DFT results

We ran r²SCAN+rVV10 with HSE06 band edges on Pb substituting for Cd (Pb_Cd) in cubic cadmium telluride (at the chemical-potential limit giving the lowest formation energy, Δμ(Pb) = -0.97 eV, Δμ(Cd) = -1.03 eV (elemental references)) (remark: not checked against measurements) and found that its formation energy with Fermi level at valence band top (charge +2) is 0.40 eV, its formation energy with Fermi level at valence band top (charge +1) is 0.42 eV, its formation energy with Fermi level at valence band top (charge 0) is 0.96 eV and its formation energy with Fermi level in mid gap is 0.96 eV.
We ran r²SCAN with HSE06 band edges on Ta substituting for Al (Ta_Al) in cubic ordered In0.25Al0.75As (P-43m) (alloy with ordered site occupancies, growth conditions best suited to forming the defect, μ_Ta − μ_Ta(elemental) = -0.93 eV, μ_Al − μ_Al(elemental) = -0.91 eV) (remark: not checked against measurements) and found that its formation energy with Fermi level at valence band top (charge +2) is 1.12 eV, its formation energy with Fermi level at valence band top (charge +1) is 1.61 eV, its formation energy with Fermi level at valence band top (charge 0) is 2.67 eV, its formation energy with Fermi level at valence band top (charge -1) is 4.87 eV and its formation energy with Fermi level in mid gap is 2.67 eV.
We ran r²SCAN+rVV10 with HSE06 band edges on Si substituting for Se (Si_Se) in antimonselite (antimony triselenide) (substituting at Wyckoff site 4c with 3 Sb around it at a mean 2.87 Å, best-case growth environment for doping, Si at -0.54 eV and Se at -0.48 eV versus their elemental reservoirs) (remark: not checked against measurements) and found that its formation energy with Fermi level at valence band top (charge -2) is 4.00 eV and its formation energy with Fermi level in mid gap is 2.03 eV.
When K on Pb's site in rock-salt PbSe (Fm-3m) (in the growth that favours it most, with chemical potentials relative to the elements of -1.97 eV for K and -1.05 eV for Pb) is calculated with r²SCAN+rVV10 with HSE06 band edges (remark: not checked against measurements), the formation energy with Fermi level at valence band top (charge -1) is -0.03 eV and the formation energy with Fermi level in mid gap is -0.39 eV.
When Sr substituting for Ga (Sr_Ga) in cubic ordered Ga0.75Al0.25P (P-43m) (alloy with ordered site occupancies, growth conditions best suited to forming the defect, μ_Sr − μ_Sr(elemental) = -2.39 eV, μ_Ga − μ_Ga(elemental) = -0.81 eV) is calculated with r²SCAN with HSE06 band edges (remark: not converged with the cell's size; not checked against measurements), the formation energy with Fermi level at valence band top (charge +1) is 3.46 eV, the formation energy with Fermi level at valence band top (charge 0) is 3.50 eV, the formation energy with Fermi level at valence band top (charge -1) is 4.17 eV and the formation energy with Fermi level in mid gap is 3.03 eV.
We ran r²SCAN+rVV10 with HSE06 band edges on Si on As's site in Al4Sb3As (P-43m) (an ordered alloy, in the growth that favours it most, with chemical potentials relative to the elements of 0 eV for Si and -1.22 eV for As) (remark: not checked against measurements) and found that its formation energy with Fermi level at valence band top (charge -1) is 1.11 eV and its formation energy with Fermi level in mid gap is 0.40 eV.
When Hf substituting for Zn (Hf_Zn) in cubic ordered ZnSe0.25S0.75 (P-43m) (alloy with ordered site occupancies, growth conditions best suited to forming the defect, μ_Hf − μ_Hf(elemental) = -1.48 eV, μ_Zn − μ_Zn(elemental) = 0 eV) is calculated with r²SCAN with HSE06 band edges (remark: not checked against measurements), the formation energy with Fermi level at valence band top (charge +2) is -1.61 eV, the formation energy with Fermi level at valence band top (charge +1) is 0.43 eV, the formation energy with Fermi level at valence band top (charge 0) is 2.95 eV, the formation energy with Fermi level at valence band top (charge -1) is 6.02 eV, the formation energy with Fermi level at valence band top (charge -2) is 9.55 eV and the formation energy with Fermi level in mid gap is 1.43 eV.
When W substituting for Bi (W_Bi) in monoclinic BiSbTe3 (P2/m) (alloy with ordered site occupancies, growth conditions best suited to forming the defect, μ_W − μ_W(elemental) = 0 eV, μ_Bi − μ_Bi(elemental) = -0.42 eV) is calculated with r²SCAN+rVV10 with HSE06 band edges (remark: an unsure finite-size correction; not checked against measurements), the formation energy with Fermi level at valence band top (charge +3) is 1.32 eV, the formation energy with Fermi level at valence band top (charge +2) is 1.44 eV, the formation energy with Fermi level at valence band top (charge +1) is 1.53 eV, the formation energy with Fermi level at valence band top (charge 0) is 1.50 eV and the formation energy with Fermi level in mid gap is 1.50 eV.
We ran r²SCAN with HSE06 band edges on Ba substituting for Sc (Ba_Sc) in bixbyite scandia (at the 8a Wyckoff position, CN = 6 (O), d_avg = 2.12 Å, growth conditions most favourable for incorporation, Δμ(Ba) = -4.81 eV, Δμ(Sc) = -8.01 eV, zero = pure element) (remark: not converged with the cell's size; not checked against measurements) and found that its formation energy with Fermi level at valence band top (charge +1) is 2.91 eV, its formation energy with Fermi level at valence band top (charge -1) is 4.88 eV and its formation energy with Fermi level in mid gap is 2.04 eV.
We ran r²SCAN with HSE06 band edges + a hydrogenic model with r²SCAN's band mass on Ge on Al's site in GaAl3P4 (P-43m) (an ordered alloy, in the growth that favours it most, with chemical potentials relative to the elements of 0 eV for Ge and -1.45 eV for Al) (remark: not checked against measurements) and found that its formation energy with Fermi level at valence band top (charge 0) is 0.99 eV.
We ran r²SCAN with HSE06 band edges on Re substituting for Zn (Re_Zn) in orthorhombic ordered Mg0.5Zn0.5O (Pmc2_1) (alloy with ordered site occupancies, growth conditions best suited to forming the defect, μ_Re − μ_Re(elemental) = 0 eV, μ_Zn − μ_Zn(elemental) = -0.82 eV) (remark: the host itself is unstable; the chemical potentials are unsure; the defect may not keep this charge in a larger cell; an unsure finite-size correction; not checked against measurements) and found that its formation energy with Fermi level at valence band top (charge +5) is -3.23 eV.
When Ag substituting for Al (Ag_Al) in cubic ordered AlSb0.125As0.875 (F-43m) (ordered alloy, 16e site, CN = 4 (As), mean bond 2.48 Å, Ag at 0 eV and Al at -0.54 eV relative to their elemental phases, under the growth that favours the defect most) is calculated with r²SCAN with HSE06 band edges (remark: not checked against measurements), the formation energy with Fermi level at valence band top (charge -2) is 3.98 eV.